DFT results

RbK2CeI6 (R3); r2SCAN+U shifted to the HSE06 gap; long-wavelength refractive index 1.66; ε_inf 2.74; real refractive index (589 nm) 1.68; double refraction at long wavelengths 0.000; birefringence (λ = 589 nm) 0.000; Abbe number 36
Ac2H2TeSe (P-3m1, trigonal); r2SCAN shifted to the HSE06 gap; long-wavelength refractive index 2.58; ε_inf 6.68; real refractive index (589 nm) 2.76; double refraction at long wavelengths 0.030; birefringence (λ = 589 nm) 0.035; Abbe number 12
C10H8Er2N4O14S (C2/c, monoclinic); r2SCAN+rVV10 shifted to the HSE06 gap; long-wavelength refractive index 1.72; ε_inf 2.95; real refractive index (589 nm) 1.75; double refraction at long wavelengths 0.262; birefringence (λ = 589 nm) 0.291; Abbe number 29
Ba2PtO3 (Immm, orthorhombic); r2SCAN shifted to the HSE06 gap; long-wavelength refractive index 2.25; ε_inf 5.05; real refractive index (589 nm) 2.40; double refraction at long wavelengths 0.116; birefringence (λ = 589 nm) 0.218; photon energy hν at the 1 per micron onset of direct absorption 2.33 eV
SrIn2Se2S2 (Cccm); r2SCAN+rVV10 shifted to the HSE06 gap; long-wavelength refractive index 2.40; ε_inf 5.78; real refractive index (589 nm) 2.56; double refraction at long wavelengths 0.252; birefringence (λ = 589 nm) 0.306; Abbe number 11
Sr2PbS3 (Immm); r2SCAN shifted to the HSE06 gap + spin-orbit coupling; long-wavelength refractive index 2.56; ε_inf 6.55; real refractive index (589 nm) 2.97; double refraction at long wavelengths 0.288; birefringence (λ = 589 nm) 0.850; photon energy hν at the 1 per micron onset of direct absorption 2.33 eV
α-BeH2 (Ibam, orthorhombic); r2SCAN shifted to the HSE06 gap; long-wavelength refractive index 1.73; ε_inf 2.98; real refractive index (589 nm) 1.76; double refraction at long wavelengths 0.022; birefringence (λ = 589 nm) 0.024; Abbe number 39 [experiment: BeH2 (phase not stated): refractive index 1.648 (at 589 nm)]
Sr3OSe2 (C2/c, monoclinic); r2SCAN+rVV10 shifted to the HSE06 gap; long-wavelength refractive index 2.10; ε_inf 4.39; real refractive index (589 nm) 2.19; double refraction at long wavelengths 0.032; birefringence (λ = 589 nm) 0.041; Abbe number 16
BaAgMgF6 (C2/m, monoclinic); r2SCAN shifted to the HSE06 gap; long-wavelength refractive index 1.58; ε_inf 2.51; real refractive index (589 nm) 1.63; double refraction at long wavelengths 0.131; birefringence (λ = 589 nm) 0.189; Abbe number 13
Na5Pr4Si4O16F (I-4, tetragonal); r2SCAN shifted to the HSE06 gap; long-wavelength refractive index 1.71; ε_inf 2.93; real refractive index (589 nm) 1.73; double refraction at long wavelengths 0.011; birefringence (λ = 589 nm) 0.011; Abbe number 56
Sr2NiZrO6 (Fm-3m, cubic); r2SCAN+U shifted to the HSE06 gap; long-wavelength refractive index 2.42; ε_inf 5.86; real refractive index (589 nm) 2.68; photon energy hν at the 1 per micron onset of direct absorption 2.72 eV; calculated absorption onset energy minus bandgap 0.47 eV; photon energy hν at the 10 per micron onset of direct absorption 2.82 eV
LaAu3F12 (R-3c); r2SCAN shifted to the HSE06 gap; long-wavelength refractive index 1.63; ε_inf 2.67; real refractive index (589 nm) 1.66; double refraction at long wavelengths 0.147; birefringence (λ = 589 nm) 0.159; Abbe number 41
Ca2AgF6 (P42/mnm, tetragonal); r2SCAN shifted to the HSE06 gap; long-wavelength refractive index 1.52; ε_inf 2.32; real refractive index (589 nm) 1.55; double refraction at long wavelengths 0.017; birefringence (λ = 589 nm) 0.027; photon energy hν at the 1 per micron onset of direct absorption 2.69 eV
NiMn(OH)2Cl2 (P3m1, trigonal); r2SCAN+U+rVV10 shifted to the HSE06 gap; long-wavelength refractive index 1.83; ε_inf 3.35; real refractive index (589 nm) 1.86; double refraction at long wavelengths 0.011; birefringence (λ = 589 nm) 0.014; Abbe number 40
La2N2Se (C2/c); r2SCAN shifted to the HSE06 gap; long-wavelength refractive index 2.84; ε_inf 8.08; real refractive index (589 nm) 3.17; double refraction at long wavelengths 0.151; birefringence (λ = 589 nm) 0.226; photon energy hν at the 1 per micron onset of direct absorption 1.54 eV
C8H10CdCl2N4 (Pc, monoclinic); r2SCAN+rVV10 shifted to the HSE06 gap; long-wavelength refractive index 1.73; ε_inf 2.98; real refractive index (589 nm) 1.76; double refraction at long wavelengths 0.193; birefringence (λ = 589 nm) 0.217; Abbe number 31